Computed values

* Nb2H [C2/m]: PET-OMAD-S (machine-learned potential) G_Hill 56.30 GPa, VRH-averaged elastic modulus E 151.8 GPa, Poisson's ratio νH in the Hill approximation 0.348, longitudinal sound speed in the polycrystalline material 5.410 km s⁻¹, transverse wave speed cT in a polycrystalline solid 2.610 km s⁻¹, Debye temperature from elastic wave velocities 376.2 K